Task: estimate the RPBE//rev-vdW-DF2 result for the CH₂CH* → C₂H₂* + H* step on Al-terminated D0₂₃-ZrAl₃(110) (remark: not checked against measurements).
Answer: reaction energy (each species adsorbed separately) 0.09 eV

Q: What does HSE06 give for a substitutional Tc impurity at the Si site in α-quartz O₂Si (charge -1, spin 2, about C2 symmetry, nucleus: Si with 4 O at 1.57 to 1.63 Å, 3.29 Å from the atom with the most spin, mean of 2 alike) (remark: the isotropic part lacks core polarization)?
A: The principal ²⁹Si hyperfine value (smallest in size) is -7.73 MHz, the principal ²⁹Si hyperfine value (middle in size) is -8.37 MHz and the principal ²⁹Si hyperfine value (largest in size) is -10.3 MHz.

Task: estimate the r2SCAN result for a Zn atom (bonded to 4 O; to 3 O without the defect; 3.16 Å from the defect) at interstitial H (charge +1; as a hydroxyl; nearest metals Zn at 2.4 Å, Zn at 2.5 Å, Zn at 2.6 Å, Zn at 3.2 Å and Zn at 3.2 Å) in non-crystalline Ga-Zn oxide of metal composition Ga:Zn = 1:2 (remark: such values missed their lab check; a learned potential made the glass).
Answer: quadrupole coupling C_Q of ⁶⁷Zn 31.0 MHz and field-gradient asymmetry η 0.39

Task: estimate the RPBE on r2SCAN geometries result for dissolved Cr in ZrSi2 (Cmcm) (rich limits set by the pure elements or spontaneous vacancies, ignoring other compounds) (remark: not checked against measurements).
Answer: equilibrium activation energy of diffusion as an interstitial, from its most stable site (Zr-rich) 3.40 eV and equilibrium activation energy of diffusion as an interstitial, from its most stable site (Si-rich) 3.40 eV

Task: estimate the HSE06-D3(BJ)//r2SCAN+rVV10 result for the reaction Bi (adatom) + As (top layer) → Bi (top layer) + As (adatom) (incorporation of an adatom) on clean GaAs (110) (1.35 nm² supercell) (remark: not checked against measurements).
Answer: incorporation energy (negative if favourable) 0.70 eV

Q: What does rev-vdW-DF2 give for the reaction CH3CH(CH3)OH* → CH3C(CH3)OH* + H* on Ru(0001) precovered with 3.1 Me-amd per nm² (1.59 nm² cell, Me-amd: N,N'-dimethylacetamidinate) (remark: this method missed its lab check on clean surfaces' barriers; the barrier may be too high, as the path starts above the reactants' lowest state; it binds differently on the clean surface; the clean surface's cell may differ in width)?
A: The energy of the transition state less that on the clean surface, both relative to the gas is 1.30 eV.

Task: estimate the LAK on r2SCAN geometries result for R3m-structured InGaZnO₄ with 7.7×10²⁰ Sc atoms per cubic centimeter in place of 6.25% of its Zn atoms (host crystal with unmixed Ga and Zn layers at its undoped r2SCAN lattice constants, regularly spaced neutral dopants, without spin-orbit effects) (remark: the same calculation in HSE06 missed its lab check).
Answer: theoretical change in the band gap on doping (between the host-like band edges) 0.084 eV

Task: estimate the LAK on r2SCAN geometries result for a Ga atom (bonded to 4 O; 3.62 Å from the defect) at an O vacancy with one H 2.2 Å away (charge -1; as H on metal; the missing O was bonded to 1 Ga and 3 Zn; the metals nearest to the vacant site are Zn at 1.5 Å, Zn at 1.9 Å, Zn at 2.1 Å, Ga at 2.3 Å and Ga at 3.4 Å) in non-crystalline Ga-Zn oxide of metal composition Ga:Zn = 1:1 (remark: such values missed their lab check; a learned potential made the glass; the structure isn't a minimum in HSE06; metals trap two of the electrons).
Answer: quadrupole coupling C_Q of ⁷¹Ga 10.1 MHz

Task: estimate the PBEsol on HSE06 geometries result for a substitutional Cu impurity at the B site in c-BN (charge +1, spin 3/2, about Td symmetry, nucleus: B with 4 N at 1.55 to 1.56 Å, 5.13 Å from the atom with the most spin, mean of 12 alike).
Answer: isotropic ¹¹B hyperfine coupling a 0.06 MHz, axial ¹¹B hyperfine coupling b (A∥ = a + 2b) 0.31 MHz, quadrupole coupling eQVzz/h of ¹¹B -0.07 MHz and net spin on the atom (in its Voronoi cell) 0.004 electrons

Q: What does r2SCAN ΔSCF give for Sr on La's site next to a vacancy of O in hexagonal La2O3 (P-3m1) (charge +1, on the O site with 4 La at 2.37 to 2.45 Å, atom: Sr with 6 O at 2.44 to 2.68 Å, part of the defect) (remark: such values missed their lab check, which had only other elements)?
A: The core-level Sr 3d binding-energy shift (relative to Sr on La's site at charge -1) is 0.21 eV, the initial-state part of the Sr 3d shift (relative to Sr on La's site at charge -1) is 0.22 eV and the final-state (screening) part of the Sr 3d shift (relative to Sr on La's site at charge -1) is -0.01 eV.

Q: What does RPBE//rev-vdW-DF2 give for the reaction HfH(cyclo[CCHCHCHCH])Cp(NH)* → HfH(cyclo[CCHCHCHCH])(NH)* + (Cp)* on Hf/N-terminated HfN(100) (remark: the saddle has no imaginary mode on a rigid slab; the barrier may be too low, as DFT didn't follow the whole path)?
A: The activation barrier from the adsorbed reactant is 1.13 eV.

Task: estimate the HSE06-D3(BJ)//r2SCAN+rVV10 result for the reaction O-H* + O-GaMe2* → (O)2GaMe* + CH4 (later ligand exchange; following O-H* + GaMe3 → O-GaMe2* + CH4; the grafted Ga is bonded to two O of the surface) on hydroxylated monoclinic HfO₂(001) surface bearing 7.6 bridging OH per nm² (cell area 1.06 nm²) (remark: not checked against measurements; may be largely strain).
Answer: reaction energy (to the separated products) 0.39 eV, reaction energy (to the adsorbed products, before desorption) 0.10 eV and desorption energy of the gaseous product 0.29 eV

Task: estimate the r2SCAN result for an O atom (bonded to 2 In, 1 Ga and 1 Zn; 3.71 Å from the defect) at an O vacancy holding one H (charge -1; as H on metal; the missing O was bonded to 1 In, 1 Ga and 1 Zn; nearest metals Zn at 1.7 Å, Ga at 1.9 Å, In at 2.6 Å, Ga at 3.0 Å and Ga at 3.4 Å) in amorphous In-Ga-Zn oxide (In:Ga:Zn = 1:2:1) (remark: not checked against measurements; a learned potential made the glass; it may ionize in a larger cell; metals trap two of the electrons, and in HSE06 such forms are almost never as stable as charge +1; without the cell's charged background, about 0.2 eV higher per unit of positive charge; with the core hole its sign may differ).
Answer: initial-state O 1s binding-energy shift (relative to its element's mean in the defect-free film) -0.17 eV and initial-state O 1s binding-energy shift (relative to the same atom without the defect) -0.04 eV

Q: What does HSE06 at r2SCAN's lattice give for a complex of a substitutional As impurity at the N site and a substitutional P impurity at the N site in wurtzite GaN (charge +1, C1 symmetry, local vibrational mode: the 2nd highest of 3, in a phonon gap) (remark: its lab check passed, but had no case like this)?
A: The harmonic wavenumber is 467 cm-1.

Q: What does optB86b-vdW give for a parallel bilayer of CdI2 in AbC BcA stacking (sites lettered from the bottom, anions in capitals) (remark: not checked against measurements)?
A: The interlayer shear mode of rigid layers is 11.3 cm-1 and the interlayer breathing mode of rigid layers is 22.5 cm-1.

Q: What does harmonic transition-state theory on RPBE//rev-vdW-DF2 give for the reaction Al(CH3)2Cl* → Al(CH3)2* + Cl* on Al-terminated RuAl(100) precovered with 6.5 CH3 per nm² (1.07 nm² cell) (remark: an adsorbed state may be short-lived; the saddle has no imaginary mode on a rigid slab; the layer rearranges into a higher form than its reference, and a lower one may exist; may be too fast, as any rise to the separated fragments isn't counted; the reactant is unbound in this method, so this means little)?
A: The log10 of the forward rate constant in s⁻¹ (200 °C) is -17.0, the log10 of the forward rate constant in s⁻¹ (300 °C) is -12.4 and the log10 of the forward rate constant in s⁻¹ (400 °C) is -9.2.